HSE06 on r2SCAN geometries gives a Zn atom (bonded to 4 O; 2.62 Å from the defect) at interstitial H (charge +1; as a hydroxyl; nearest metals Zn at 2.4 Å, Zn at 2.5 Å, Zn at 2.5 Å, Zn at 2.6 Å and Zn at 2.6 Å) in gallium zinc oxide (amorphous, 1 Ga per 5 Zn) (remark: such values missed their lab check; a learned potential made the glass) a zinc-67 quadrupolar coupling C_Q of 29.3 MHz.
PBEsol predicts that a substitutional C impurity at the Ga site in GaAs (gallium arsenide) (charge +1) has a C–As distance to the 4 nearest As neighbors of 2.11 Å and a stretching force constant between carbon and each of its 4 nearest arsenic atoms of 4.1 eV/Å².
harmonic transition-state theory on RPBE//rev-vdW-DF2 gives the reaction CH3C(O)NCH* + O* → CH3C(O)NC* + OH* on the Ir(111) surface a log10 of the forward rate constant in s⁻¹ at 200 °C, per site at unit coverages of 2.8, a log10 of the forward rate constant in s⁻¹ at 300 °C, per site at unit coverages of 4.8, a log10 of the forward rate constant in s⁻¹ at 400 °C, per site at unit coverages of 6.2 and a 300 °C reverse rate constant per site at unit coverages, log10(k/s⁻¹) of 1.8.
ωB97M-V//ωB97X-D3(BJ) predicts that the loss of Cl⁻ from SnCl(OH) on gas-phase electron attachment to leave neutral Sn(OH) (remark: not checked against measurements) has a thermodynamic threshold energy at 0 K of 0.57 eV.
scalar-relativistic ωB97M-V predicts that an isolated system of one neutral phosphorus atom and one neutral tellurium atom (lowest electronic state found, head-on collision, by centre-of-mass energy) (remark: not checked against measurements) has a distance of closest approach at 1000 eV of 0.570 Å and a distance of closest approach at 3000 eV of 0.3829 Å.
LAK on r2SCAN geometries predicts that an H atom (neighbours In at 1.98 Å (which has 5 O), In at 2.01 Å (5 O); nearest O at 2.44 and 2.48 Å) at interstitial H (charge -1; as H on metal; nearest metals In at 2.0 Å, In at 2.0 Å, In at 2.5 Å, In at 3.0 Å and Zn at 3.1 Å) in amorphous indium gallium zinc oxide with an atomic ratio of In:Ga:Zn = 10:1:1 (remark: such values missed their lab check, which had only other elements; a learned potential made the glass; usually not the lowest form at this charge; the sign means little, as η is near 1) has a ²H quadrupole coupling constant C_Q of 0.030 MHz and an asymmetry parameter η of the electric field gradient tensor of 0.91.
DD-PBE0 on HSE06 geometries gives the F–As complex (F_i–As_Si) in alpha-quartz silica (charge +1, spin 1/2, about C1 symmetry, nucleus: Si with 4 O at 1.59 to 1.65 Å, 2.88 Å from the atom with the most spin) (remark: the isotropic part lacks core polarization) an A_iso(²⁹Si) of 13.5 MHz and an anisotropic part b of the silicon-29 hyperfine interaction (where A∥ = a + 2b) of 0.60 MHz.
scalar-relativistic Hartree-Fock predicts that an isolated system of one neutral aluminum atom and one neutral osmium atom (lowest electronic state found, relative to the separate atoms) (remark: not checked against measurements; lacks spin-orbit coupling, which matters here) has a V(r = 1.5 Å) of 13.73 eV, a V(r = 1.6 Å) of 8.797 eV, a V(r = 1.8 Å) of 3.041 eV, a V(r = 2 Å) of 0.719 eV and a V(r = 2.2 Å) of -0.434 eV.
RPBE//r2SCAN+rVV10 gives the reaction EtOH → OEt* + H* (by O-H scission; EtOH = ethanol) on Ru(0001) (clean surface) (1.01 nm² cell) (remark: r2SCAN+rVV10 missed its lab check on barriers) an E_a from the adsorbed state of 0.86 eV and a TS energy relative to separated reactants of 0.89 eV.
LC-ωPBE-D3(BJ)/SMD//B3LYP-D4 predicts that the aqueous cleavage of the Si-O bond of Si(CH3)3-OSi(OH)3 (a cluster model of a silylated oxide or low-k film) by F⁻ with NH4⁺ (3 further explicit waters, etchant at 1 mol/L, its parts already together, associative path) (remark: this method missed its lab check) has a Gibbs free energy of the reactant complex relative to the separated reactants at 25 °C of 14.1 kJ/mol, a ΔG of TS1 for Si-F bond formation at 25 °C with respect to the separate reactants of 84.5 kJ/mol, a free energy of the adduct intermediate relative to the isolated reactants at 25 °C of 82.0 kJ/mol, a ΔG of TS2 vs. separated reactants (Si–O cleavage, 25 °C) of 95.5 kJ/mol and a G(product complex) − G(separated reactants) at 25 °C of 43.5 kJ/mol.
ωB97M-V//ωB97X-D3(BJ) gives anion dissociation (MoO(NH2)2⁻ → Mo(NH2)2 + O⁻, gas phase) (remark: not checked against measurements) a dissociation energy (T = 0 K) of 5.97 eV.
r2SCAN gives P42/nmc-phase Hf0.5Zr0.5O2 with 6.25% Al and 6.25% Gd cation substitution, compensated by vacancies on 3.12% of the O sites (stress-free, one quasi-random Hf14Zr14Al2Gd2O62 cell) (remark: not checked against measurements; the tetragonal cell is distorted, and is tetragonal only on average) an average high-frequency dielectric constant ε_∞ of 4.70.
RPBE//rev-vdW-DF2 predicts that MoCl4(ads) → MoCl3(ads) + Cl(ads) on the Mo(110) surface (remark: this method puts whole depositions too far uphill) has a reaction energy for separately adsorbed reactants and products of 0.02 eV.
PBEsol with a finer k-mesh on r2SCAN+rVV10 geometries gives a wurtzite AlN (0001) film sandwiched between short-circuited IrO2-terminated SrIrO3(001) electrodes (8 cation planes thick, cubic perovskite SrIrO3 strained to fit the film, single domain) (remark: the same calculation in r2SCAN+rVV10 missed its lab check; an electrode reconstructed; an interface reacted; includes any change in the interface's bonding) an electron barrier with polarization pointing away from the electrode minus that with it pointing toward the electrode of 0.45 eV.
HISS predicts that amorphous indium zinc oxide (1:2 In:Zn) with one O replaced by F (at an O site originally bonded to Zn at 1.92 Å, Zn at 1.99 Å, Zn at 2.08 Å, In at 2.10 Å, Fermi level at the conduction band minimum, against ½F2 and ½O2) (remark: a learned potential made the glass; not checked against measurements; one site in one model; a lower form of another sort isn't counted) has an E_form, charge state +1 of -0.61 eV.
r2SCAN predicts that the 11 O atoms (those within 4 Å of the defect) at interstitial H (charge -1; as H on metal; nearest metals In at 1.7 Å, Zn at 3.0 Å, Ga at 3.2 Å, Zn at 3.4 Å and Zn at 3.5 Å) in amorphous InGaZnO4 (cooled at 270 K/ps) (remark: not checked against measurements; a learned potential made the glass; usually not the lowest form at this charge; without the cell's charged background, about 0.2 eV higher per unit of positive charge) has a site-averaged initial-state O 1s CLBE shift relative to the same sites without the defect of -0.20 eV.
r2SCAN + T-matrix and Boltzmann transport predicts that a substitutional B impurity at the Al site in AlAs (aluminum arsenide) (neutral, 1e20 defects/cm³) (remark: this method missed its lab check) has a κ_lat at 300 K with boundary scattering (L = 20 nm) of 7.56 W/m-K, a κ_lat at 300 K with boundary scattering (L = 100 nm) of 17.7 W/m-K and a κ_lat at 300 K with boundary scattering (L = 1000 nm) of 37.5 W/m-K.
PBEsol gives a substitutional Si dopant in Al (aluminum) (remark: this method missed its lab check) a change in defect formation energy at -1.5% volumetric strain under hydrostatic deformation of -19 meV, a change in defect formation energy at +1.5% volumetric strain under hydrostatic deformation of 18 meV, a formation energy shift under -2% in-plane biaxial strain on (111) of -33 meV, a formation energy shift under +2% in-plane biaxial strain on (111) of 25 meV, a ΔE_f at -1% strain under uniaxial stress along [100] of -3 meV and a ΔE_f at +1% strain under uniaxial stress along [100] of 5 meV.
PBEsol gives MoCoB (Pnma, no. 62) (r2SCAN structure, axes b < a < c) a ballistic conductance per unit area across the (001) plane of 0.187 ×10¹⁵ S/m², a ballistic conductance per unit area across the (100) plane of 0.208 ×10¹⁵ S/m², a ballistic conductance per unit area across the (010) plane of 0.260 ×10¹⁵ S/m², a ballistic conductance per unit area across the (110) plane of 0.247 ×10¹⁵ S/m², a ballistic conductance per unit area across the (101) plane of 0.201 ×10¹⁵ S/m² and a ballistic conductance per unit area across the (011) plane of 0.255 ×10¹⁵ S/m².
r2SCAN gives an O atom (bonded to 3 Ga; 2.71 Å from the defect) at an O vacancy (charge 0; the missing O was bonded to 2 In and 2 Ga; nearest metals In at 2.1 Å, In at 2.1 Å, Ga at 2.1 Å, Ga at 2.4 Å and In at 3.5 Å) in amorphous indium gallium zinc oxide with an atomic ratio of In:Ga:Zn = 3:2:1 (remark: not checked against measurements; a learned potential made the glass; with the core hole its sign may differ) an O 1s XPS binding energy shift (initial-state approximation) referenced to the mean of all O sites in the defect-free film of 0.79 eV and an initial-state O 1s core-level binding energy shift relative to the same atom in the defect-free structure of 0.34 eV.
ωB97M-V//ωB97X-D3(BJ) gives gaseous HO2 (name: hydroperoxyl radical) an O 2p contribution to the orbital occupied by the extra electron at the optimized anion geometry of 98 % and a r_rms (added-electron orbital, anion at its optimized geometry) of 1.1 Å.
PBEsol predicts that rock salt Ga0.75Sc0.25N with compensating vacancies on 4.17% of the cation sites and compensating vacancies on 4.17% of the N sites (stress-free, one quasi-random Ga34Sc12N46 cell) has an a-axis lattice constant of 4.324 Å.
harmonic transition-state theory on optB88-vdW//rev-vdW-DF2 predicts that ZnF2(ads) → ZnF(ads) + F(ads) on the W(110) surface (remark: the same calculation in rev-vdW-DF2 missed its lab check on barriers; no saddle, as the path falls straight to the products) has a 300 °C reverse rate constant per site at unit coverages, log10(k/s⁻¹) of 10.2 and a log10 of the reactive sticking probability at 300 °C of 0.0.
rev-vdW-DF2 predicts that Si adatom layer on Si-terminated TaSi2(10-12) (1.53 nm² cell) (remark: not checked against measurements) has an adlayer formation energy per adsorbate at 0.7/nm², with gaseous SiH4 and H2 as reference states of -0.34 eV, an adlayer formation energy per adsorbate at 3.9/nm², with gaseous SiH4 and H2 as reference states of -0.45 eV, an adlayer formation energy per adsorbate at 5.9/nm², with gaseous SiH4 and H2 as reference states of -0.38 eV, an adlayer formation energy per adsorbate at 7.9/nm², with gaseous SiH4 and H2 as reference states of -0.32 eV and an adlayer formation energy per adsorbate at 13.8/nm², with gaseous SiH4 and H2 as reference states of -0.15 eV.